Computed values

formula  space group  system  functional  remark  result
monoclinic Nb2WSi3Ge3  C2  -  PET-OMAD-S (machine-learned potential)  -  v_t (polycrystal) 3.722 km/s; Debye temperature derived from elastic moduli 499.9 K
tetragonal Sr2IrCu3Ga4  P-4m2  neutral point defect Ir_i, 30-atom supercell, elemental reference states  LDA  doubtful: it includes the strain energy of another functional's geometry  E_f 0.41 eV